Simulation summary

At the HSE06 level, Ba2LaBiO6 (No. 148) shows an energy of formation of -2.4 eV/atom. At the TPSS level, ReCrB2 (No. 38) shows a density of states within about 0.2 eV of the Fermi level of 0.601 states/eV per atom and a mean Fermi velocity of 4.287 10⁵ m/s. According to vdW-DF3-opt2, CaTi2Ga4 (I4/mmm) has a theoretical band gap of 0.0 eV. At the rev-vdW-DF2 level, Ga4AlAsP4 (R3m) shows a mean electron mass of 0.12 m_e. According to AM05, BeZnTe2 (No. 31) (-2.4% [001] uniaxial strain) has a theoretical band gap of 1.8 eV. According to r2SCAN+SOC, Ti2InN (No. 166) has a density of states within about 0.2 eV of the Fermi level of 0.592 states/eV per atom and a mean Fermi velocity of 2.609 10⁵ m/s. At the r²SCAN level, Pt2Au (No. 139) (at the lattice parameters of Pt2Pd) shows a mean distance to the nearest neighbour of 2.744 Å and a mean distance from the Au site to its 12 nearest neighbours of 2.793 Å. At the LDA level, ZnInF6 (No. 148) (sheared by +5.4% between the [0001] and [1-100] axes) shows a density of states within about 0.2 eV of the Fermi level of 0.972 states/eV per atom.